Simulation summary

4H-silicon carbide (P6_3mc), Ag atom occupying a Si lattice site (AgSi), 4H polytype, charge -2, spin 1/2, on the hexagonal site of Si, about C1 symmetry by PBEsol on HSE06 geometries → spin population summed over all Ag atoms 0.19 electrons, spin population summed over all C atoms 0.71 electrons, spin population summed over all Si atoms 0.10 electrons
wurtzite zinc oxide (P6_3mc), Ga–Ag complex (GaZn–AgZn), charge +1, spin 1/2, about C1 symmetry by PBEsol on HSE06 geometries → spin population summed over all Ag atoms 0.34 electrons, spin population summed over all Ga atoms 0.00 electrons, spin population summed over all O atoms 0.58 electrons, spin population summed over all Zn atoms 0.08 electrons